Simulation summary

## 3C-SiC [F-43m], B on C's site next to B on C's site, 3C polytype, charge +1, spin 1/2, about Cs symmetry, nucleus: C with 4 Si at 1.85 to 1.89 Å, 3.01 Å from the atom with the most spin
HSE06 results
remark: probably depends on the cell's size
A(¹³C) principal value (smallest in magnitude): 1.25 MHz
intermediate-magnitude principal value of the ¹³C hyperfine tensor: 1.76 MHz
largest-magnitude principal value of the ¹³C hyperfine tensor: 12.9 MHz
part of the ¹³C hyperfine constant a_iso due to core-electron spin polarization: -4.63 MHz